Calculated properties

Compound  Space group  System  Functional  Result
rutile GeO2  P42/mnm  (110) surface, 6.3 Å film  r²SCAN  VBM depth below vacuum 8.48 eV
rock-salt hafnium carbide  Fm-3m  -  WC  DOS within ~0.4 eV of EF 0.143 states/eV per atom